monoclinic FeO$_{8}$P$_{2}$W (P2$_{1}$/m) / r2SCAN+U / largest spin moment within a sphere: 3.37 μB
rhombohedral Li$_{4}$PuSe$_{8}$Y$_{3}$ (R$\bar{3}$m) / r2SCAN / energy above hull: 1 meV/atom / cohesive energy: 4.54 eV/atom / density: 5.16 g/cm³ / formation energy with spin-orbit coupling: -1.903 eV/atom
tetragonal Mg(H$_{2}$PO$_{2}$)$_{2}$·6H$_{2}$O (P4$_{2}$/nmc) / r2SCAN+rVV10 / distance to the next valence band: 0.00 eV
monoclinic C$_{2}$CsLaO$_{6}$ (C2/c) / r2SCAN / electron effective mass: 2.70 electron masses
Ti3VN4 (Cmmm) / r2SCAN / elastic constant (C44): 183 GPa / elastic constant (C55): 235 GPa / elastic constant (C66): 176 GPa
monoclinic K$_{4}$O$_{5}$Se$_{2}$V$_{2}$ (C2/m) / r2SCAN / electron effective mass: 2.30 electron masses
monoclinic Pm$_{2}$PrRb$_{3}$S$_{6}$ (C2/m) / r2SCAN+rVV10 / distance to the next valence band: 0.00 eV
tetragonal Ge$_{4}$Ir$_{3}$La$_{2}$Pt (P$\bar{4}$m2) / r2SCAN / mean Bader charge (La): 1.63 e / mean Bader charge (Ir): -1.15 e / mean Bader charge (Pt): -0.84 e / mean Bader charge (Ge): 0.26 e
orthorhombic InSn$_{4}$Te$_{5}$ (Immm) / r2SCAN+rVV10 / mean Bader basin volume (In): 24.0 Å³ / mean Bader basin volume (Sn): 25.6 Å³ / mean Bader basin volume (Te): 37.3 Å³
monoclinic S$_{5}$SbY$_{5}$ (C2/m) / r2SCAN+rVV10 / plasma frequency: 3.65 eV / rms Fermi velocity: 6.80 ×10⁵ m/s / resistivity times mean free path: 26.0 ×10⁻¹⁶ Ω m² / lowest plasma frequency: 3.08 eV / highest plasma frequency: 4.08 eV / resistivity times mean free path along best axis: 21.3 ×10⁻¹⁶ Ω m²
LaAl4 (I4/mmm) / r2SCAN / states at the Fermi level per eV per atom of its element (La 5d): 0.84 / states at the Fermi level per eV per atom of its element (La 4f): 0.17 / states at the Fermi level per eV per atom of its element (Al 3p): 0.22
IrPd2Zn3Ga3 (P-62m) / r2SCAN / field gradient Vzz (Pd): -2.92 ×10²¹ V/m² / field gradient's asymmetry (Pd): 0.00 / quadrupole coupling size (Pd): 46.6 MHz / highest NQR line (Pd): 14.0 MHz / field gradient Vzz (Zn): 2.38 ×10²¹ V/m² / field gradient's asymmetry (Zn): 0.36
cubic Mg$_{3}$MnS$_{4}$ (P$\bar{4}$3m) / r2SCAN / mean Bader charge (Mg): 1.68 e / mean Bader charge (Mn): 1.23 e / mean Bader charge (S): -1.57 e
tetragonal Mg$_{5}$Sc$_{2}$Y (I4/mmm) / r2SCAN / wavelength (dip in reflectance): 720 nm / reflectance (dip in reflectance): 55 %
rhombohedral S$_{2}$ScY (R$\bar{3}$m) / r2SCAN / reflectance (450 nm): 34 % / reflectance (550 nm): 70 % / reflectance (633 nm): 82 % / reflectance (650 nm): 83 %
InZrF5 (P21/c) / r2SCAN shifted to the HSE06 gap / refractive index at long wavelengths: 1.81 / electronic permittivity: 3.26 / refractive index at 589 nm: 1.86 / birefringence at long wavelengths: 0.050 / birefringence at 589 nm: 0.079 / Abbe number: 19
Mg2PdAgAu4 (P4/mmm) / r2SCAN / unscreened plasma energy of free electrons: 7.47 eV / least unscreened plasma energy over polarisations: 7.19 eV / plasmonic quality −ε1/ε2 at 633 nm: 1.3 / sunlight absorbed by an opaque piece: 24 % / daylight through a 10 nm film: 38 % / width of hyperbolic range: 0.00 eV
hexagonal AmCu$_{2}$ (P6/mmm) / r2SCAN / resistivity times mean free path along worst axis: 25.3 ×10⁻¹⁶ Ω m²
hexagonal Bi$_{4}$MgRh$_{6}$ (P$\bar{6}$m2) / r2SCAN / colour CIELAB (L*): 77 / colour CIELAB (a*): 0.00 / colour CIELAB (b*): 1 / colour CIELAB (C*): 1
rhombohedral AuBaInPt (R3m) / r2SCAN / states at Fermi level with spin-orbit coupling: 0.49 per eV per atom
orthorhombic CuRh$_{5}$Zr$_{6}$ (Immm) / r2SCAN / interband ε2 (0.5 eV): 100 / interband ε2 (0.75 eV): 48 / interband ε2 (1 eV): 30 / interband ε2 (1.25 eV): 22 / interband ε2 (1.5 eV): 17 / interband ε2 (2 eV): 9.4
monoclinic F$_{2}$FrTl (C2/m) / r2SCAN with spin–orbit coupling / valence spin splitting: 0.00 meV / valence spin splitting coefficient α: 0.00 eV Å / conduction spin splitting: 0.00 meV / conduction spin splitting coefficient α: 0.00 eV Å
CaPd6Ga4 (P-6m2) / r2SCAN / formation energy: -0.76 eV per atom
monoclinic F$_{8}$Gd$_{2}$Ra (C2/m) / HSE06 / theoretical band gap: 9.01 eV